Simulation summary

At the r2SCAN+rVV10 level, charge-compensated Sr-doped tetragonal ZrO₂ (P42/nmc) with Sr on 3.12% of cation sites and vacancies on 1.56% of O sites (clamped to the polar phase's (111) plane at +2% biaxial strain, in its own lowest orientation, one quasi-random Zr31SrO63 cell) (remark: not checked against measurements; the tetragonal cell is distorted, and is tetragonal only on average) shows a mean optical dielectric constant of 5.00.
At the DFT (LDA) level, the P21/c monoclinic phase of Hf₀.₅Zr₀.₅O₂ with Ge dopants occupying 18.8% of cation sites (stress-free, one quasi-random Hf13Zr13Ge6O64 cell) (remark: not checked against measurements) shows a mean optical dielectric constant of 5.04.